Calculated properties

BaEuTi₂O₆ (space group No. 121) by MACE-MPA-0 (machine-learned potential) => largest normal-mode wavenumber at the simulation cell's Brillouin-zone center 730.8 cm⁻¹
ordered GeTe₀.₅S₀.₅ (space group No. 123) by PBEsol => largest normal-mode wavenumber at the simulation cell's Brillouin-zone center 148.6 cm⁻¹
AlIn3AsSb3 (space group Amm2) by PBEsol => largest normal-mode wavenumber at the simulation cell's Brillouin-zone center 289.7 cm⁻¹, mixing enthalpy with respect to Amm2 Al₄AsSb₃ and Amm2 In₄AsSb₃ 21.43 meV/atom
GaBAl₆N₈ (space group No. 8) by PET-OMAD-S (machine-learned potential) => largest normal-mode wavenumber at the simulation cell's Brillouin-zone center 909.6 cm⁻¹